formula, space group, case, theory, remark, result
LaNiRhSn2, #129, -1.5% biaxial strain in the (001) plane, r2SCAN, -, "energy relative to the unstrained cell 4.682 meV/atom; mean in-plane stress, positive in tension -2.407 GPa"
AgNi2IO6, #146, -1% biaxial strain in the (0001) plane, PET-OMat-S (machine-learned potential), not the ground state, "energy relative to the unstrained cell 1.812 meV/atom; mean in-plane stress, positive in tension -2.428 GPa"
TbMnSb2, P4/nmm, +2.4% biaxial strain in the (001) plane, r2SCAN, "doubtful: the cells may be in different spin or electronic states, so their differences needn't come from the stated change", energy relative to the unstrained cell -27.25 meV/atom
Bi2CN2O2, #164, -1.2% biaxial strain in the (10-10) plane, PBEsol, -, "energy relative to the unstrained cell 2.303 meV/atom; mean in-plane stress, positive in tension -1.841 GPa"
InGaWO6, #163, -1.5% uniaxial strain along [0001], PET-MAD-S 1.6 (machine-learned potential), -, "energy relative to the unstrained cell 1.190 meV/atom; uniaxial stress, positive in tension -2.257 GPa"
ZrSn2S4Se2, #8, +2.4% uniaxial strain along [010], PET-OMat-S+D3(BJ) (machine-learned potential), -, "energy relative to the unstrained cell 3.961 meV/atom; uniaxial stress, positive in tension 2.259 GPa"
Ti6O, #162, -3.6% biaxial strain in the (11-20) plane, r2SCAN, doubtful, energy relative to the unstrained cell 33.23 meV/atom
CoNiP, P4/nmm, -3% biaxial strain in the (100) plane, r2SCAN, doubtful, energy relative to the unstrained cell 25.76 meV/atom
RuNi5, #38, +2.4% biaxial strain in the (010) plane, MACE-MPA-0 (machine-learned potential), -, "energy relative to the unstrained cell 14.84 meV/atom; mean in-plane stress, positive in tension 8.436 GPa"
nevskite (BiSe), P-3m1, +0.75% uniaxial strain along [1-100], vdW-DF3-opt1, -, "energy relative to the unstrained cell 0.111 meV/atom; uniaxial stress, positive in tension 0.329 GPa"
BaZn2Bi2, #139, +1.5% uniaxial strain along [110], BEEF-vdW, "doubtful: the k-mesh, or the interpolation on it, may be too coarse", "energy relative to the unstrained cell 0.330 meV/atom; uniaxial stress, positive in tension 0.200 GPa"
Rh5PtNi4, #156, "-3.6% uniaxial strain along [0001], other dimensions held", SevenNet-0 (machine-learned potential), -, "energy relative to the unstrained cell 18.51 meV/atom; uniaxial stress, positive in tension -12.77 GPa"
Sm4SbSe3, #139, -2% biaxial strain in the (001) plane, PET-OMat-S (machine-learned potential), -, "energy relative to the unstrained cell 13.14 meV/atom; mean in-plane stress, positive in tension -4.086 GPa"
CaNi3Si2, #191, +1% biaxial strain in the (10-10) plane, PET-OMat-S (machine-learned potential), -, "energy relative to the unstrained cell 2.129 meV/atom; mean in-plane stress, positive in tension 2.404 GPa"
Sr3HfTiO7, I4mm, +0.75% biaxial strain in the (110) plane, r2SCAN, -, "energy relative to the unstrained cell 1.275 meV/atom; mean in-plane stress, positive in tension 2.139 GPa"
Ba2Lu2O5, #46, -0.75% biaxial strain in the (100) plane, MACE-MPA-0 (machine-learned potential), -, "energy relative to the unstrained cell 0.876 meV/atom; mean in-plane stress, positive in tension -1.038 GPa"